Simulation summary

Ta6Ir5Pt2Sn4Sb3 (C2) by r2SCAN meta-GGA → net magnetic moment μ 0.0 μB per atom
Nb3Hf2Ge4 (Pnma, #62) by r2SCAN meta-GGA → ρ 9.87 g/cm^3, decomposition energy (negative if stable) -50 meV per atom, E_coh 5.98 eV per atom, electronic density of states at the Fermi level N(EF) 0.40 per eV per atom
AlCo6Mn5 (Cmmm, #65) by r2SCAN meta-GGA → net magnetic moment μ 1.7 μB per atom
Ni3Th3Sb4 (I-43d, #220), (310) face, no spin by r2SCAN meta-GGA (remark: may be polar) → E_surf 1.4 J/m^2
InSeO5H (P2_1/c, #14), (001) face by r2SCAN+rVV10 (remark: about 1.3 eV more on a face of like energy) → ionization energy (IE) calculated with a semilocal XC functional 8.59 eV, electron affinity at the semilocal level 5.24 eV
V17ScB36 (P6/mmm, #191) by r2SCAN meta-GGA → net magnetic moment μ 0.0 μB per atom
Ir2MgCa2 (P4/mbm, #127) by r2SCAN meta-GGA → atomic volume 21 Å3/atom
Pd2NiTe2 (P321, #150), (20-21) face, no spin by r2SCAN meta-GGA → E_surf 0.7 J/m^2
V11IrTi5CrSr6O48 (P1, #1) by r2SCAN meta-GGA → atomic volume 14 Å3/atom
AlNbTi2 (I4/mmm, #139), (112) face by r2SCAN meta-GGA → electron work function 4.6 eV
CuPt7Lu6 (R-3, #148), (01-12) face by r2SCAN meta-GGA → E_surf 1.4 J/m^2
Mg16Co3O19 (R-3) by HSE06 hybrid DFT → net magnetic moment μ 0.0 μB per atom
Bi10Ti6La2K (Fmmm, #69) by r2SCAN+rVV10 → heat of formation -0.5 eV per atom
Tb4Gd3CaN8 (Cmmm, #65), (401) face by r2SCAN meta-GGA → E_surf 1.0 J/m^2
Bi14GdLaTe16Se16 (P1, #1) by r2SCAN+rVV10 → atomic volume 31 Å3/atom
NdCsS2 (R-3m, #166), (10-14) face by r2SCAN+rVV10 → E_surf 0.5 J/m^2